DFT results

We ran r²SCAN on BiHg3I3 [Pm] (-4.5% uniaxial strain along [010], other dimensions held) and found that its strain energy is 7.973 meV/atom and its uniaxial stress (+ tensile, − compressive) is -1.418 GPa.
When SbAlPAs [I41md] is calculated with GGA-PBEsol, the ΔEf is -0.07 eV atom⁻¹.